{"compound": "RbHgIrF6", "space_group": "P312", "method": "r²SCAN + SOC", "hole-band spin splitting [meV]": 160, "spin-orbit-induced spin splitting in the conduction band [meV]": 10, "linear spin-splitting coefficient of the conduction band [eV Å]": 0.20}
{"compound": "AuAlTe2", "space_group": "Ibam", "method": "r²SCAN + SOC", "hole-band spin splitting [meV]": 0.00, "spin-splitting parameter α of the valence band [eV Å]": 0.00, "spin-orbit-induced spin splitting in the conduction band [meV]": 0.00, "linear spin-splitting coefficient of the conduction band [eV Å]": 0.00}
{"compound": "ZnSb₂", "space_group": "P2₁/c", "method": "r²SCAN + SOC", "hole-band spin splitting [meV]": 0.00, "spin-splitting parameter α of the valence band [eV Å]": 0.00, "spin-orbit-induced spin splitting in the conduction band [meV]": 0.00, "linear spin-splitting coefficient of the conduction band [eV Å]": 0.00}
{"compound": "SrRhNpO6", "space_group": "P-31c", "method": "r²SCAN + SOC", "hole-band spin splitting [meV]": 0.00, "spin-splitting parameter α of the valence band [eV Å]": 0.00, "spin-orbit-induced spin splitting in the conduction band [meV]": 0.00, "linear spin-splitting coefficient of the conduction band [eV Å]": 0.00}
{"compound": "ThCuRbTe₃", "space_group": "Cmcm", "method": "r²SCAN + SOC", "hole-band spin splitting [meV]": 0.00, "spin-splitting parameter α of the valence band [eV Å]": 0.00, "spin-orbit-induced spin splitting in the conduction band [meV]": 0.00, "linear spin-splitting coefficient of the conduction band [eV Å]": 0.00}
{"compound": "Sc3Ag3Sb4", "space_group": "I-43d", "method": "r²SCAN + SOC", "hole-band spin splitting [meV]": 70, "spin-orbit-induced spin splitting in the conduction band [meV]": 0.00}
{"compound": "C₁₆H₂₈N₆O₁₈P₄Zn₂", "space_group": "P1̄", "method": "r²SCAN + SOC", "hole-band spin splitting [meV]": 0.00, "spin-splitting parameter α of the valence band [eV Å]": 0.00, "spin-orbit-induced spin splitting in the conduction band [meV]": 0.00, "linear spin-splitting coefficient of the conduction band [eV Å]": 0.00}
{"compound": "C₆H₁₆N₂O₆P₂Pb", "space_group": "C2/c", "method": "r²SCAN + SOC", "hole-band spin splitting [meV]": 0.00, "spin-splitting parameter α of the valence band [eV Å]": 0.00, "spin-orbit-induced spin splitting in the conduction band [meV]": 0.00, "linear spin-splitting coefficient of the conduction band [eV Å]": 0.00}
{"compound": "Mg₄Se₃S", "space_group": "Pmn2₁", "method": "r²SCAN + SOC", "hole-band spin splitting [meV]": 2, "spin-splitting parameter α of the valence band [eV Å]": 0.09, "spin-orbit-induced spin splitting in the conduction band [meV]": 0.00}
{"compound": "USr₂Tl₂S₆", "space_group": "C2/m", "method": "r²SCAN + SOC", "hole-band spin splitting [meV]": 0.00, "spin-splitting parameter α of the valence band [eV Å]": 0.00, "spin-orbit-induced spin splitting in the conduction band [meV]": 0.00, "linear spin-splitting coefficient of the conduction band [eV Å]": 0.00}
{"compound": "C7H9LiO9S", "space_group": "P-1", "method": "r²SCAN + SOC", "hole-band spin splitting [meV]": 0.00, "spin-splitting parameter α of the valence band [eV Å]": 0.00, "spin-orbit-induced spin splitting in the conduction band [meV]": 0.00, "linear spin-splitting coefficient of the conduction band [eV Å]": 0.00}
{"compound": "RhKCs₂I₆", "space_group": "Fm3̄m", "method": "r²SCAN + SOC", "hole-band spin splitting [meV]": 0.00, "spin-splitting parameter α of the valence band [eV Å]": 0.00, "spin-orbit-induced spin splitting in the conduction band [meV]": 0.00, "linear spin-splitting coefficient of the conduction band [eV Å]": 0.00}
{"compound": "Ca₂NI", "space_group": "P6₃/mmc", "method": "r²SCAN + SOC", "hole-band spin splitting [meV]": 0.00, "spin-splitting parameter α of the valence band [eV Å]": 0.00, "spin-orbit-induced spin splitting in the conduction band [meV]": 0.00, "linear spin-splitting coefficient of the conduction band [eV Å]": 0.00}
{"compound": "C₁₅H₁₂O₂S", "space_group": "P1̄", "method": "r²SCAN + SOC", "hole-band spin splitting [meV]": 0.00, "spin-splitting parameter α of the valence band [eV Å]": 0.00, "spin-orbit-induced spin splitting in the conduction band [meV]": 0.00, "linear spin-splitting coefficient of the conduction band [eV Å]": 0.00}
{"compound": "TlV₂O₁₃I₃", "space_group": "Ima2", "method": "r²SCAN + SOC", "hole-band spin splitting [meV]": 3, "spin-orbit-induced spin splitting in the conduction band [meV]": 0.00}
{"compound": "ScAgCa₂Se₄", "space_group": "P2/m", "method": "r²SCAN + SOC", "hole-band spin splitting [meV]": 0.00, "spin-splitting parameter α of the valence band [eV Å]": 0.00, "spin-orbit-induced spin splitting in the conduction band [meV]": 0.00, "linear spin-splitting coefficient of the conduction band [eV Å]": 0.00}
{"compound": "RbTl3Ce2S6", "space_group": "C2/m", "method": "r²SCAN + SOC", "hole-band spin splitting [meV]": 0.00, "spin-splitting parameter α of the valence band [eV Å]": 0.00, "spin-orbit-induced spin splitting in the conduction band [meV]": 0.00, "linear spin-splitting coefficient of the conduction band [eV Å]": 0.00}
{"compound": "TlIn2Br2Cl", "space_group": "I4/mmm", "method": "r²SCAN + SOC", "hole-band spin splitting [meV]": 0.00, "spin-splitting parameter α of the valence band [eV Å]": 0.00, "spin-orbit-induced spin splitting in the conduction band [meV]": 0.00, "linear spin-splitting coefficient of the conduction band [eV Å]": 0.00}
{"compound": "BiGaTe", "space_group": "Cm", "method": "r²SCAN + SOC", "hole-band spin splitting [meV]": 97, "spin-splitting parameter α of the valence band [eV Å]": 1.3, "spin-orbit-induced spin splitting in the conduction band [meV]": 300}
{"compound": "Y₂SrSi₃O₁₀", "space_group": "P2₁/m", "method": "r²SCAN + SOC", "hole-band spin splitting [meV]": 0.00, "spin-splitting parameter α of the valence band [eV Å]": 0.00, "spin-orbit-induced spin splitting in the conduction band [meV]": 0.00, "linear spin-splitting coefficient of the conduction band [eV Å]": 0.00}
{"compound": "ThI₂Cl₂", "space_group": "C2/m", "method": "r²SCAN + SOC", "hole-band spin splitting [meV]": 0.00, "spin-splitting parameter α of the valence band [eV Å]": 0.00, "spin-orbit-induced spin splitting in the conduction band [meV]": 0.00, "linear spin-splitting coefficient of the conduction band [eV Å]": 0.00}
{"compound": "Ag₃AsSe₃", "space_group": "C2/c", "method": "r²SCAN + SOC", "hole-band spin splitting [meV]": 0.00, "spin-splitting parameter α of the valence band [eV Å]": 0.00, "spin-orbit-induced spin splitting in the conduction band [meV]": 0.00, "linear spin-splitting coefficient of the conduction band [eV Å]": 0.00}
{"compound": "C₈H₇BrO₂Ru", "space_group": "P1̄", "method": "r²SCAN + SOC", "hole-band spin splitting [meV]": 0.00, "spin-splitting parameter α of the valence band [eV Å]": 0.00, "spin-orbit-induced spin splitting in the conduction band [meV]": 0.00, "linear spin-splitting coefficient of the conduction band [eV Å]": 0.00}
{"compound": "Sr4AsI5", "space_group": "C2/m", "method": "r²SCAN + SOC", "hole-band spin splitting [meV]": 0.00, "spin-splitting parameter α of the valence band [eV Å]": 0.00, "spin-orbit-induced spin splitting in the conduction band [meV]": 0.00, "linear spin-splitting coefficient of the conduction band [eV Å]": 0.00}
{"compound": "Bi₄AgF₁₃", "space_group": "I4̄", "method": "r²SCAN + SOC", "hole-band spin splitting [meV]": 5, "spin-orbit-induced spin splitting in the conduction band [meV]": 94}
{"compound": "Lu₄N₂S₃", "space_group": "C2/m", "method": "r²SCAN + SOC", "hole-band spin splitting [meV]": 0.00, "spin-splitting parameter α of the valence band [eV Å]": 0.00, "spin-orbit-induced spin splitting in the conduction band [meV]": 0.00, "linear spin-splitting coefficient of the conduction band [eV Å]": 0.00}
{"compound": "MgCd₃Se₄O₁₂", "space_group": "P1̄", "method": "r²SCAN + SOC", "hole-band spin splitting [meV]": 0.00, "spin-splitting parameter α of the valence band [eV Å]": 0.00, "spin-orbit-induced spin splitting in the conduction band [meV]": 0.00, "linear spin-splitting coefficient of the conduction band [eV Å]": 0.00}
{"compound": "SnBa₂F₈", "space_group": "C2/m", "method": "r²SCAN + SOC", "hole-band spin splitting [meV]": 0.00, "spin-splitting parameter α of the valence band [eV Å]": 0.00, "spin-orbit-induced spin splitting in the conduction band [meV]": 0.00, "linear spin-splitting coefficient of the conduction band [eV Å]": 0.00}
{"compound": "KLi2AcCl6", "space_group": "R3", "method": "r²SCAN + SOC", "hole-band spin splitting [meV]": 1, "spin-orbit-induced spin splitting in the conduction band [meV]": 5, "linear spin-splitting coefficient of the conduction band [eV Å]": 0.14}
{"compound": "CaNa₄Si₂Se₆", "space_group": "C2", "method": "r²SCAN + SOC", "hole-band spin splitting [meV]": 24, "spin-orbit-induced spin splitting in the conduction band [meV]": 0.00}
{"compound": "KHC₅O₄S₂", "space_group": "P2₁/c", "method": "r²SCAN + SOC", "hole-band spin splitting [meV]": 0.00, "spin-splitting parameter α of the valence band [eV Å]": 0.00, "spin-orbit-induced spin splitting in the conduction band [meV]": 0.00, "linear spin-splitting coefficient of the conduction band [eV Å]": 0.00}
{"compound": "Nb₂SnBa₃O₉", "space_group": "P3̄m1", "method": "r²SCAN + SOC", "hole-band spin splitting [meV]": 0.00, "spin-splitting parameter α of the valence band [eV Å]": 0.00, "conduction-band split-off energy [eV]": 0.091, "spin-orbit-induced spin splitting in the conduction band [meV]": 0.00, "linear spin-splitting coefficient of the conduction band [eV Å]": 0.00}